Computed values

LaTaN3 (Cm) by DFT-r2SCAN → volume 13.6 Å³/atom
BaPdGaSn (R3m) by DFT-r2SCAN → volume 26.9 Å³/atom
BaPbOsO6 (P312) by DFT-r2SCAN → volume 17.0 Å³/atom
Y5In2Te2 (Cmce) by r2SCAN+rVV10 → volume 28.2 Å³/atom
FrHF3 (P21/c) by DFT-r2SCAN → volume 20.2 Å³/atom
Zr10Ga3Sb3 (P-62m) by DFT-r2SCAN → volume 21.4 Å³/atom
Ba3Fe2PtO9 (P63mc) by r2SCAN+U → volume 13.2 Å³/atom
Ru2ZnGe (Fm-3m) by DFT-r2SCAN → volume 13.3 Å³/atom
Rh2ZrGa (I4/mmm) by DFT-r2SCAN → volume 15.5 Å³/atom
MnRhCuZn (I-4m2) by DFT-r2SCAN → volume 13.2 Å³/atom
Hf2FeZn (P4/mmm) by DFT-r2SCAN → volume 16.9 Å³/atom
HfAuGe2 (P4/nmm) by DFT-r2SCAN → volume 17.8 Å³/atom